Within HSE06 hybrid DFT, near-interfacial V_O in an amorphous Y$_{2}$O$_{3}$/SiO$_{2}$ bilayer, both layers amorphous (0.7 Å from interface 1 in a-Y$_{2}$O$_{3}$, coordinated by 1 Si and 3 Y) (remark: one site in one model; shallow levels aren't counted; a nearby site is lower; a lower state of another sort isn't counted; a lower structure may be missing) is found to have a thermodynamically stable charge state with E$_{F}$ at the valence band maximum of amorphous Y$_{2}$O$_{3}$ of 2 e and an equilibrium charge state at E$_{F}$ = E$_{C}$ in a-Y$_{2}$O$_{3}$ of 0.00 e.